Simulation summary

MACE-MPA-0 (machine-learned potential) run on ThBrCl [P21/m], I substituting for Br, 1 in 8 (remark: doubtful: it includes the strain energy of another functional's geometry) finished: ΔE_sub = 0.53 eV